First-principles data

With DFT-r2SCAN, we obtain for Er3Si5 on InAs(110) an interface energy E_int of -0.226 J m-2. Calculations on an orthorhombic MgSiN₂(120)/orthorhombic ScAlN₂(100) [wurtzite (11-20)] junction, fit 2 with r2SCAN+rVV10 yield an ideal work of separation of 2.19 J m-2, a minimum distance across the interface d_min of 1.55 Å and an interface dipole potential of 0.441 eV. Calculations on LiTa₆C₆F₂ (Pmma, no. 51) with DFT-r2SCAN yield a magnetic moment of 0.00 μ_B/atom. Calculations on a hexagonal Ru(0001)/rhombohedral SrSn₂As₂(0001) junction with r2SCAN+rVV10 yield an ideal work of separation of 1.98 J m-2, a minimum distance across the interface d_min of 2.56 Å and a work function of Ru minus that of SrSn₂As₂ of 1.26 eV. With r2SCAN+rVV10 with HSE06 band edges, we obtain for tetragonal LaCuOS(102) on tetragonal CuGaSe₂(110) a barrier height for holes going from LaCuOS to CuGaSe₂ of -0.00288 eV and a barrier height for electrons going from CuGaSe₂ to LaCuOS of 1.49 eV. With r2SCAN+rVV10, we obtain for Cmcm ScSi(010) on I4/mcm CuAl2(110) an ideal work of separation of 2.39 J m-2, a minimum distance across the interface d_min of 2.37 Å and a work function of ScSi minus that of CuAl₂ of -1.65 eV. Calculations on a cubic Au(111)/cubic BeTe(111)A junction, fit 4 with r2SCAN+rVV10 (remark: this method failed a lab check: work of separation) yield an ideal work of separation of 1.36 J m-2. With r2SCAN+rVV10 with HSE06 band edges, we obtain for F-43m AlP(100) on P63/mmc CuAlO2(10-10), fit 2 a barrier height for holes going from AlP to CuAlO₂ of 0.282 eV and a barrier height for electrons going from CuAlO₂ to AlP of -0.956 eV. Calculations on tetragonal SiS2 (I-42d) with DFT-r2SCAN yield a shear elastic modulus of 22 GPa and a Young's modulus of elasticity of 53 GPa. With a learned potential, on a structure that the potential relaxed and DFT didn't, we obtain for TaPtBe (Pnma, no. 62) a volume of the MLFF-optimized structure without DFT optimization of 13.29 A^3/atom, a ΔEf with both energy and relaxation from an ML potential instead of DFT of -0.645 eV atom⁻¹ and a ΔE_MLIP vs. competing phases (MLIP-relaxed, not DFT-relaxed) of -13 meV/atom. With r2SCAN+rVV10, we obtain for I41/amd TiO2(112) on P42/nmc ZrO2(100) an ideal work of separation of 1.19 J m-2, a minimum distance across the interface d_min of 1.72 Å and an interface dipole potential of 1.20 eV. Calculations on a monoclinic Ta₂Se₃(101̄)/cubic MgS(100) junction with r2SCAN+rVV10 yield a minimum distance across the interface d_min of 3.11 Å and an interface dipole potential of 0.0113 eV.